Formula, Space group, System, Functional, Result
Lu4S, R-3m, on the lattice of Sc4S, r2SCAN+SOC, DOS near EF (about ±0.2 eV) 0.916 states/eV per atom
SnInTlMgS₄, "I222, orthorhombic", -, AK13, hole effective mass mh* harmonically averaged over directions 0.736 m₀